## ZnS(110) [F-43m] deposited on LiTaO3(11-20) [R3c]
r2SCAN+rVV10 results
work of separation per unit area: 1.19 J m⁻²
shortest film–substrate distance: 1.98 Å
interfacial dipole shift: 0.0128 eV

## Mo2GaC(0001) [P6_3/mmc] deposited on ZrO2(001) [P4_2/nmc]
r2SCAN+rVV10 results
remark: this method failed a lab check: work of separation
work of separation per unit area: 2.33 J m⁻²

## Bi2O2S(021) [Pnnm] deposited on KHoS2(0001) [R-3m]
r2SCAN+rVV10 results
work of separation per unit area: 0.697 J m⁻²
shortest film–substrate distance: 2.61 Å
interfacial dipole shift: 2.33 eV

## Ag(111) [Fm-3m] deposited on LaBO3(100) [Pnma], lattice match 2
r2SCAN+rVV10 results
remark: this method failed a lab check: work of separation
work of separation per unit area: 0.742 J m⁻²

## FeCo(110) [Pm-3m] deposited on FeNi(100) [P4/mmm]
r2SCAN+rVV10 results
work of separation per unit area: 4.49 J m⁻²
shortest film–substrate distance: 2.24 Å
contact potential difference Φ(FeCo) − Φ(FeNi): 0.499 eV

## PdGa(110) [P2_13] deposited on TbZn(110) [Pm-3m]
r2SCAN+rVV10 results
work of separation per unit area: 3.16 J m⁻²
shortest film–substrate distance: 2.54 Å
contact potential difference Φ(PdGa) − Φ(TbZn): 0.863 eV

## Ag(110) [Fm-3m] deposited on BaTiF6(11-20) [R-3m]
r2SCAN+rVV10 results
remark: this method failed a lab check: work of separation
work of separation per unit area: 0.378 J m⁻²

## CdCN2(11-20) [R-3m] deposited on ThSiO4(100) [I4_1/amd]
r2SCAN+rVV10 results
work of separation per unit area: 0.861 J m⁻²
shortest film–substrate distance: 2.14 Å
interfacial dipole shift: -0.705 eV